We ran PBEsol ΔSCF on r2SCAN+rVV10 geometries on a surface Si atom (bonded to 2 Si, and to 2 O of the adsorbate; 0.9 Å above the adsorbate-free surface's top heavy atom) beside intact adsorbed RuO4 on hydrogen-terminated silicon (110) with one hydrogen atom on each outermost silicon atom (coverage 0.80 per nm²) (remark: its lab check passed, but had no case like this; at best metastable, as a reacted form is lower; a bond of the surface opens) and found that its Si 2p3/2 core ionization energy (relative to the vacuum level of the surface with no adsorbate, calibrated using one experimental peak) is 105.45 eV and its silicon 2p3/2 core-electron binding energy shift (ΔCEBE) from the same level in the substrate is 1.42 eV.
When the band of the Mo-C stretch of C bonded to Mo and O (the higher in wavenumber of 2 such; one mode per cell) at the reacting site after the step Mo(CO)6 → Mo(CO)5* + CO on hydroxylated m-HfO₂(1̄11) (2.3 terminal OH and 2.3 μ-OH per nm²) (1.3 nm² cell) is calculated with rev-vdW-DF2 (remark: such values missed their lab check in r2SCAN+rVV10; the product may have lower forms), the vibrational frequency in the harmonic approximation is 472 1/cm.
We ran r2SCAN on a defect pair of Ag incorporated on the Zn sublattice and S incorporated on the O sublattice in ZnO (in its lowest form at each charge) (remark: not checked against measurements) and found that its relaxation volume (charge state +3, electron reservoir at the VBM) is 28.8 Å3, its Ω_rel for q = +3 with EF at the conduction-band minimum is 33.8 Å3, its dΔE_f/dε for (001) in-plane biaxial strain (positive in tension), q = +3, εF = 0 at the VBM is -348 meV/%, its lowest slope of formation energy vs. tensile strain among defect orientations, uniaxial stress along [100], charge +3, Fermi level at the valence band maximum is -110 meV/% and its upper limit over orientations of the formation energy vs. tensile strain slope, uniaxial stress along [100], charge +3, Fermi energy at the valence band edge is -73 meV/%.
When a Ga atom (bonded to 4 O; 3.44 Å from the defect) at an O vacancy holding one H (charge -1; as H on metal; the missing O was bonded to 2 In and 2 Ga; nearest metals In at 1.6 Å, In at 2.1 Å, Ga at 2.2 Å, Ga at 2.3 Å and Zn at 3.4 Å) in amorphous InGaZnO_x (In/Ga/Zn molar ratio 2/3/1) is calculated with r2SCAN (remark: not checked against measurements; a learned potential made the glass; metals trap two of the electrons, and in HSE06 such forms are almost never as stable as charge +1; without the cell's charged background, about 0.2 eV higher per unit of positive charge; with the core hole its sign may differ), the initial-state ΔBE(Ga 1s) vs. the Ga mean in the defect-free film is 0.20 eV and the Ga 1s binding energy shift in the initial-state approximation, relative to the same atom without the defect is -0.04 eV.
We ran ωB97M-V/SMD//B3LYP-D4 on the oxidation of the Si-C bond in Si(OSiH₃)(OH)₂-CH₃ (a low-k organosilicate cluster model) by peroxyacetic acid in aqueous solution (3 further explicit waters, etchant at 1 mol/L, multistep oxidation) (remark: this method missed its lab check; B3LYP-D4 and ωB97M-V disagree, so the saddle may be misplaced; probably too high, as this functional overestimates saddles with a long O-O bond) and found that its gas-phase electronic component of the free-energy barrier at 25 °C is 92.8 kJ mol⁻¹, its implicit solvation term in ΔG‡ (25 °C) is 4.7 kJ mol⁻¹, its ZPE contribution to ΔG‡ at 25 °C is 7.0 kJ mol⁻¹, its finite-temperature enthalpy correction to the Gibbs free energy barrier (without ZPVE) at 25 °C is -2.2 kJ mol⁻¹ and its −TΔS‡ at 25 °C is 59.1 kJ mol⁻¹.
When interstitial O near the a-Al₂O₃/a-In₃GaZn₂O₈ interface (1.4 Å into the amorphous Al2O3 from interface 2, bonded to 1 Al + 2 O at charge +2, bonded to 3 Al + 1 In at charge -2, Fermi level at the VBM of amorphous In3GaZn2O8, against O2 molecules) is calculated with HISS (remark: one site in one model; includes a wider rearrangement of the stack; not checked against measurements), the E^f (q = -2) is 4.95 eV.
When CH₃* → CH₂* + H* on C-precovered, Al-terminated Al₃Ti(110) (12.1 C/nm²) (1.4 nm² cell) is calculated with harmonic transition-state theory on r2SCAN+rVV10//rev-vdW-DF2 (remark: the same calculation in rev-vdW-DF2 missed its lab check on clean surfaces' barriers; the surface itself rearranges; the layer rearranges into a lower form than its reference; the layer has a lower arrangement that the search missed; counts from the reactant's rearranged layer; the search may have missed a lower arrangement of the layer; may include a further rebuilding of the surface), the 200 °C forward rate constant, log10(k/s⁻¹) is 1.7, the 300 °C forward rate constant, log10(k/s⁻¹) is 3.6 and the 400 °C forward rate constant, log10(k/s⁻¹) is 4.9.
We ran RPBE on an ordered alloy with aluminum at a site fraction x = 1/16 on the molybdenum sublattice of Mo (space group Im3̄m, No. 229) (neutral Mo15Al cell of symmetry Pm-3m, in tension along [100], other stresses relaxed) (remark: not checked against measurements; earlier instabilities weren't tested) and found that its ideal strength in tension (first peak of the true stress vs. strain curve) is 23.5 GPa, its nominal tensile strain at the stress maximum is 12.5 % and its relative change in theoretical tensile strength σth vs. the pure host is -14.3 %.
We ran r2SCAN+rVV10 on the reaction Al-O + HBr → Al-Br + H-O of one molecule with one Al-O bond in a-Al₂SiO₅ (at one 1.92 Å bond picked for a low transition state and for a low product, with the attacked Al bonded to 5 O, and the leaving O to 3 Al at angles of 124° and 127° to the bond, with the molecule beside it, before it reacts) (remark: a learned potential made the glass) and found that its net atomic charge on the attacked Al (Bader) is 2.51 e, its net atomic charge of the leaving O from Bader analysis is -1.67 e, its QTAIM charge of the molecule's Br atom is -0.35 e and its Bader charge q(H) of the transferred atom is 0.31 e.
We ran r2SCAN+rVV10 on a free-standing (010) film of 2 cation layers cut from polar orthorhombic (Pca21) ZrO2 (polar axis c, bare) (remark: not checked against measurements; it may have no barrier to the lower form; only metastable) and found that its out-of-plane distance between metal-ion layers 1 and 2, numbered from each free surface and averaged over the two is 2.161 Å.
We ran r2SCAN+rVV10//rev-vdW-DF2 on the reaction Rh(acac)(cod)* → Rh(cyclo[CH2CH2CHCHCH2CHCHCH])(acac)* + H* on Rh(111) precovered with 5.1 O per nm² (1.57 nm² cell, acac: acetylacetonate, cod: 1,5-cyclooctadiene) (remark: the same calculation in rev-vdW-DF2 missed its lab check on clean surfaces' barriers; the slab's lower magnetic state isn't used) and found that its forward activation barrier from the adsorbed reactant is 0.84 eV and its change in transition-state energy from the clean surface, with both energies relative to the gas is 0.82 eV.
We ran HSE06 on O-vacancy defect near the interface between SiO₂ and Si(111) (2.2 Å into the amorphous SiO2 from interface 2, at a site bonded to 2 Si) (remark: one site in one model; one charge is only metastable; its rebonding leaves an atom further out short of a bond; this method missed its lab check) and found that its defect level (+2/0) above EV of silicon is -0.35 eV, its depth of the (+2/0) transition level below the Si conduction band edge is 1.47 eV, its ε(+2/0) − E_VBM, a-SiO₂ is 3.27 eV and its separation between the amorphous SiO₂ conduction-band edge and the +2/0 trap level, EC − Et is 4.20 eV.